Calculated properties

the reactant complex of the gas-phase insertion WH2Cp2 + SiH2 → WH(SiH3)Cp2, singlet by ωB97X-D3(BJ) → entropy at 298 K and 1 bar relative to the separated reactants -145.5 J/(mol K), total Hirshfeld charge on the first reactant's atoms 0.37 e
Al–ligand bond scission on Al-terminated Al3Ti(110) (Al(CH3CH(CH3)O)(C2H5)* → Al(C2H5)* + CH3CH(CH3)O*) by rev-vdW-DF2 (remark: this method missed its lab check; the saddle has no imaginary mode on a rigid slab) → activation barrier from the adsorbed reactant 0.51 eV
BCl3 adsorbed on bare TiN(111), ending in Ti, coverage 1.08 per nm², intact by vdW-DF2 (remark: the same calculation in r2SCAN+rVV10 missed its lab check; at best metastable, as a reacted form is lower in r2SCAN+rVV10) → adsorption energy (negative if bound) -2.26 eV
Ru (P63/mmc), W migration by the vacancy mechanism, on Ru's site, paired with a vacancy of Ru by PBEsol on r2SCAN geometries (remark: not checked against measurements) → migration barrier (in all three dimensions) 2.42 eV, top of the highest hop in which the guest moves (above the lowest guest-vacancy pair) 1.84 eV, solute-vacancy binding energy (positive if they attract) 0.01 eV
gaseous CFCl2⁺, singlet, cation of: dichlorofluoromethyl radical by ωB97X-D3(BJ) → C-F distance 1.265 Å, C-Cl distance (center to ligand) 1.627 Å, Cl-C-Cl angle 124 degrees, Cl-C-F angle 118 degrees
cluster of 5 Mo atoms on bare CoSi2(111) ending in Si-Co-Si, most stable configuration found, no reaction with the surface by RPBE (remark: the same calculation in r2SCAN+rVV10 missed its lab check; a larger cell may hold a lower, longer shape; rests on an intact structure that is metastable against reacting with the surface; a cluster reacted with the surface in this method; the flat form isn't level) → binding energy per atom against isolated adatoms (positive if bound) -0.71 eV, energy to detach one atom as an isolated adatom -1.01 eV, energy per atom relative to the bulk metal 0.87 eV, binding energy per atom against free atoms (positive if bound) 4.78 eV
amorphous oxide of In and Zn in the atomic ratio 1:5, O atom (bonded to 1 In and 3 Zn; 3.54 Å from the defect) at interstitial H (charge +1; as a hydroxyl; nearest metals Zn at 2.4 Å, In at 2.8 Å, Zn at 2.8 Å, Zn at 2.8 Å and In at 2.9 Å) by HSE06 on r2SCAN geometries (remark: such values missed their lab check; a learned potential made the glass; includes a lasting rearrangement of the glass) → quadrupole coupling C_Q of ¹⁷O -2.32 MHz
monoclinic Al7GaN8 (Cm), gallium-site tantalum, ordered compound, μ_i set to the pure elements by rev-vdW-DF2 with HSE06 band edges (remark: not checked against measurements) → formation energy with Fermi level in mid gap 0.69 eV, most stable charge with Fermi level in mid gap 2 e